double perovskite IrFeCa₂O₆
functional: r2SCAN+U
hole effective mass at 15° from the normal to the ab plane: 2.3 mₑ
hole eff. mass (b direction): 4.8 mₑ
m* of holes at 15° from the a-axis: 5.3 mₑ

VBrCl₃ in P2₁/m
functional: r2SCAN+U+rVV10
hole eff. mass (b direction): 3.7 mₑ
effective mass of holes at an angle of 11° to [101]: 4.6 mₑ
hole effective mass m_h* at 25° from the (100) normal: 9.0 mₑ

MnGeI4 in C2/m
functional: r2SCAN+U+rVV10
hole effective mass at 13° from the c axis: 0.66 mₑ
hole eff. mass (b direction): 1.0 mₑ
hole effective mass m_h* at 13° from the (100) normal: 1.4 mₑ

NbTiAlO₆ in P4₂nm
functional: r2SCAN meta-GGA
hole effective mass in the ab plane: 1.7 mₑ
hole effective mass along c: 2.4 mₑ

In₂LaTlCl₆ in R3
functional: r2SCAN+rVV10
hole effective mass in the ab plane: 2.6 mₑ
hole effective mass along c: 1.5 mₑ

La₃ONS₂ in C2/m
functional: r2SCAN meta-GGA
hole eff. mass (b direction): 2.9 mₑ
hole effective mass at 12° from the c axis: 3.9 mₑ
hole effective mass m_h* at 12° from the (100) normal: 7.7 mₑ

CsYSe₂O₈ in P-3
functional: r2SCAN meta-GGA
hole effective mass in the ab plane: 8.2 mₑ
hole effective mass along c: 18 mₑ

Zr2IBr5 in Amm2
functional: r2SCAN+rVV10
m_h* along a: 0.099 mₑ
hole effective mass along c: 14 mₑ

TlRb₃O₃ in P2₁/c
functional: r2SCAN meta-GGA
hole eff. mass (b direction): 23 mₑ
hole effective mass m_h* at 10° from the (100) normal: 39 mₑ

TcP2O7 in P21
functional: r2SCAN meta-GGA
m* of holes at 10° from the a-axis: 4.3 mₑ
hole eff. mass (b direction): 7.6 mₑ
hole effective mass at 10° from the normal to the ab plane: 17 mₑ

GdVO₈Se₂ in P2₁/m
functional: r2SCAN meta-GGA
hole eff. mass (b direction): 0.61 mₑ
m_h* along a: 1.0 mₑ

RbK2RuO4 in I-4
functional: r2SCAN meta-GGA
hole effective mass in the ab plane: 23 mₑ
hole effective mass along c: 12 mₑ

Bi₅AgBa₈ in I-4
functional: r2SCAN+rVV10
hole effective mass in the ab plane: 1.1 mₑ
hole effective mass along c: 1.9 mₑ

MoTiBa₃O₈ in R3m
functional: r2SCAN meta-GGA
hole effective mass in the ab plane: 14 mₑ
hole effective mass along c: 7.1 mₑ

VHg₂CsBr₈ in P-1
functional: r2SCAN+rVV10
effective mass of holes at an angle of 20° to [10−1]: 5.2 mₑ
m_h* (20° from b): 6.2 mₑ
effective mass of holes at an angle of 16° to [1−11]: 18 mₑ

Tl3La2HoTe6 in C2/m
functional: r2SCAN+rVV10
hole effective mass at 2° from the normal to the ab plane: 0.22 mₑ
hole effective mass perpendicular to that direction: 0.31 mₑ

RbUTaO6 in Imma
functional: r2SCAN meta-GGA
hole effective mass along c: 2.1 mₑ
hole eff. mass (b direction): 2.4 mₑ
m_h* along a: 3.8 mₑ

sodium thiosulphate in P2₁/c
functional: r2SCAN meta-GGA
m* of holes at 15° from the a-axis: 7.3 mₑ
hole effective mass at 15° from the normal to the ab plane: 38 mₑ

AuK₂H₅ in I4mm
functional: r2SCAN meta-GGA
hole effective mass in the ab plane: 5.5 mₑ
hole effective mass along c: 1.2 mₑ

GaInZnSeS₃ in P1
functional: r2SCAN meta-GGA
hole effective mass at 18° from the c axis: 0.46 mₑ
effective mass of holes at 15° to the ac-plane normal: 1.6 mₑ
hole effective mass m_h* at 17° from the (100) normal: 5.1 mₑ

Au₂ZnF₁₂ in C2/c
functional: r2SCAN meta-GGA
hole effective mass m_h* at 9° from the (100) normal: 5.3 mₑ
hole effective mass at 9° from the c axis: 10 mₑ
hole eff. mass (b direction): 26 mₑ

YTa3O9 in P21/m
functional: r2SCAN meta-GGA
hole eff. mass (b direction): 1.7 mₑ
hole effective mass at 12° from the normal to the ab plane: 3.7 mₑ
m* of holes at 12° from the a-axis: 9.4 mₑ

ScNaCl₄ in C2/c
functional: r2SCAN+rVV10
m_h* along a: 1.2 mₑ
hole eff. mass (b direction): 3.4 mₑ
hole effective mass perpendicular to the ab plane: 16 mₑ

C₉H₄ClErN₂O₈ in P-1
functional: r2SCAN+rVV10
m_h* along a: 5.2 mₑ
hole effective mass at 12° from the normal to the ab plane: 30 mₑ

MnBa₃Ge₂O₈ in P-3m1
functional: r2SCAN+U
hole effective mass in the ab plane: 2.2 mₑ

UCs₂Se₃ in C2/m
functional: r2SCAN+rVV10
m_h* along a: 7.4 mₑ
hole eff. mass (b direction): 8.9 mₑ
hole effective mass perpendicular to the ab plane: 21 mₑ

Sn₂GeS₄ in P2₁/m
functional: r2SCAN+rVV10
hole effective mass at 17° from the normal to the ab plane: 0.41 mₑ
m* of holes at 17° from the a-axis: 0.52 mₑ
hole eff. mass (b direction): 1.5 mₑ

ScLi₅Cl₈ in Cmmm
functional: r2SCAN meta-GGA
m_h* along a: 2.8 mₑ
hole eff. mass (b direction): 2.9 mₑ
hole effective mass along c: 6.0 mₑ

C₁₆H₁₉NO₃S in P1
functional: r2SCAN+rVV10
hole effective mass along [110]: 3.5 mₑ

LaScO3 in I4/mcm
functional: r2SCAN meta-GGA
hole effective mass in the ab plane: 2.3 mₑ
hole effective mass along c: 0.53 mₑ

Al₂SrTe₂Se₂ in Cccm
functional: r2SCAN+rVV10
hole eff. mass (b direction): 0.33 mₑ
m_h* along a: 1.0 mₑ
hole effective mass along c: 1.9 mₑ

GaSr₃P₃ in Pnma
functional: r2SCAN+rVV10
hole eff. mass (b direction): 0.25 mₑ
hole effective mass along c: 1.5 mₑ
m_h* along a: 2.3 mₑ